crystal; space group; system; method; remark; result; observed
CaGe2Rh2; P4/nmm; (1 0 0) surface plane, 4.2 Å thick film; DFT-HSE06; -; density of states N(E) averaged over approximately EF ± 0.2 eV 0.440 states/eV per atom; -
Co2Y3Zn; P4/mmm; (1 1 0) surface plane, 4.7 Å thick film; mBEEF; doubtful; electron work function 2.9 eV; -
InLaRh; P-62m; -; r2SCAN+D3(BJ); -; density of states N(E) averaged over approximately EF ± 0.2 eV 0.705 states/eV per atom; -
Al2Ni3; Fdd2; substitutional Pd impurity at the Ni site (PdNi) (site 1 of 2), 1-in-18 replacement; SevenNet-0 (machine-learned potential); -; substitution energy -0.3 eV; -
Hf2Zr5NbN8; P2/m; Bi substituting for Hf, 1 in 4; DFT-r2SCAN; -; density of states N(E) averaged over approximately EF ± 0.4 eV 0.295 states/eV per atom; -
Pd9Ni2Te; P4/mmm; -; DFT-r2SCAN; doubtful: the run may have ended in a false, metastable or unconverged electronic or spin state; "density of states N(E) averaged over approximately EF ± 0.4 eV 1.098 states/eV per atom; spin polarisation near the Fermi level -43.42 %; maximum site-projected spin moment 1.047 μ_B"; -
BaAl2O4; P6322; Zn substituting for Al, 1 in 12; DFT-PBEsol; -; "calculated largest gap near EF 3.727 eV; calculated gap between the highest occupied and lowest unoccupied levels 0.000 eV"; undoped BaAl2O4 (P63): band gap 5.8 eV (approximate)
Pt2RuSc3; P4/mmm; (1 1 0) surface plane, 7.0 Å thick film; PBEsol+DMFT; -; "max. long-lived d moment (PM state) 0.103 μ_B; maximum instantaneous local moment of a d shell 1.443 μ_B; mass enhancement m*/m 1.036"; -
C2S2Ti3Zr; P3m1; neutral S vacancy (VS) (next to 6 Ti), supercell size: 32 atoms; DFT-PBEsol; -; density of states N(E) averaged over approximately EF ± 0.4 eV 0.345 states/eV per atom; -
CuO3Si; Pmma; substitutional Nb impurity at the Si site (NbSi), 12.5% Nb-doped; DFT-r2SCAN; not the ground state; "net spin magnetisation per cell 7 μ_B; maximum site-projected spin moment 0.683 μ_B"; -
AgF2Na; R-3m; (0 1 0) surface plane, 9.8 Å thick film; DFT-HSE06; -; calculated band-gap energy 3.6 eV; -
BaLaPd2P2; P-3m1; -; DFT-PBEsol; -; lowest zone-center optical phonon frequency (negative if imaginary) 68.86 1/cm; -